| formula | case | method | remark | formation energy E_f of the defect with charge +2 for a Fermi level at the top of the valence band [eV] | formation energy E_f of the defect with charge +1 for a Fermi level at the top of the valence band [eV] | formation energy E_f of the defect with charge 0 for a Fermi level at the top of the valence band [eV] | formation energy E_f of the defect with charge -1 for a Fermi level at the top of the valence band [eV] | formation energy E_f of the defect with charge -2 for a Fermi level at the top of the valence band [eV] | defect formation energy with EF halfway between the VBM and CBM [eV] |
|---|---|---|---|---|---|---|---|---|---|
| ζ-Nb2O5 | Nb-site La, best-case growth conditions for incorporation, μ_La = -8.87 eV and μ_Nb = -7.36 eV with the elemental standard states as zero | r2SCAN with HSE06 band edges | not converged with the cell's size; not checked against measurements | 1.23 | 2.57 | 4.05 | 6.26 | 7.53 | 3.46 |